First-principles data

## bare, unpassivated (0001) surface of the α polymorph of Al2O3, surface Al atom (bonded to 3 O, and to N of the adsorbate; 0.3 Å above the adsorbate-free surface's top heavy atom) beside intact adsorbed NMe3, coverage 0.73 per nm²
HSE06 ΔSCF on r2SCAN+rVV10 geometries results
remark: its calibration, in a metal, may not carry over
core-level Al 2p3/2 binding energy (from the vacuum level of the adsorbate-free surface, calibrated to one measured line): 78.05 eV